| crystal | symmetry | case | method | remark | surface energy [J/m²] | measured |
|---|---|---|---|---|---|---|
| PdPtFe2 | Pmmm | (110)-oriented surface, 6.5 Å film | MACE-MPA-0 (machine-learned potential) | - | 1.63 | - |
| PdNiGeSi | Pmn21 | (100) surface, 3.4 Å film | AM05 | doubtful: it includes the strain energy of another functional's geometry | 1.46 | - |
| Ti2CaSrO6 | I-42m | (100)-oriented surface, 5.5 Å film | DFT-PBEsol | doubtful: it includes the strain energy of another functional's geometry | 1.03 | - |
| 2H-NbLiS2 | - | (11-20)-oriented surface, 6.7 Å film | PET-OMat-S (machine-learned potential) | - | 1.31 | - |
| SiO2 | C2221 | (110)-oriented surface, 4.4 Å film | DFT (LDA) | doubtful: it includes the strain energy of another functional's geometry | 0.66 | SiO2 (amorphous): mean surface energy = 0.259 J/m² (296 K, surface enthalpy, dried precipitated silica gel, heat of solution calorimetry) |
| MgAg | R-3m | (10-10) surface, 5.2 Å film | EAM (force field) | - | 0.69 | - |
| PdPtSi2 | Pmn21 | (100)-oriented surface, 5.3 Å film | DFT-PBEsol | doubtful: it includes the strain energy of another functional's geometry | 1.57 | - |
| wurtzite GaAs | P63mc | (10-10)-oriented surface, 13.7 Å film | Tersoff (force field) | - | 0.80 | GaAs (F-43m): surface energy = 0.76 J/m² ((110) face, fracture surface energy) |
| PtIr3 | Pmmn | (010)-oriented surface, 3.8 Å film | PET-OMAD-S (machine-learned potential) | - | 2.75 | - |
| ZnCuSe2 | R3m | (11-20)-oriented surface, 5.9 Å film | SevenNet-0 (machine-learned potential) | - | 0.34 | - |
| RuHfSr2O6 | I4/m | (100)-oriented surface, 11.2 Å film | MACE-MPA-0 (machine-learned potential) | - | 1.16 | - |
| AlInN2 | Pmc21 | (010)-oriented surface, 5.8 Å film | DFT (LDA) | doubtful: it includes the strain energy of another functional's geometry | 1.59 | - |